Calculated properties

Calculations on C_O-H complex near the a-HfO₂/a-InGaZnO₄ interface (3.1 angstroms inside the InGaZnO₄ (amorphous) from interface 1) with HSE (remark: one site in one model; one charge is only metastable; the passivant doesn't stay bonded at the defect; includes a wider rearrangement of the stack; an unsure charge correction; its depth differs with its charge; this method missed its lab check) yield a trap energy ET − EV for the +7/+6 transition, with respect to the a-InGaZnO₄ valence band of 6.19 eV.

With HSE, we obtain for a single oxygen vacancy with an added SH unit near the amorphous SiO₂/amorphous InGaZnO₄ heterointerface (0.8 angstroms inside the InGaZnO₄ (amorphous) from interface 1) (remark: one site in one model; the passivant doesn't stay bonded at the defect; includes a wider rearrangement of the stack; an unsure charge correction; this method missed its lab check) a trap energy ET − EV for the +6/+5 transition, with respect to the a-InGaZnO₄ valence band of 1.28 eV.

Calculations on an O vacancy with added S near the interface of amorphous Al2O3 on amorphous InGaZnO4 (2.4 Å into the amorphous InGaZnO4 from interface 1) with TASK (remark: one site in one model; the glass itself may hold the carrier; the passivant doesn't stay bonded at the defect; includes a wider rearrangement of the stack; an unsure charge correction; the same calculation in HSE06 missed its lab check) yield a trap energy ET − EV for the +6/0 transition, with respect to the a-InGaZnO₄ valence band of 0.85 eV.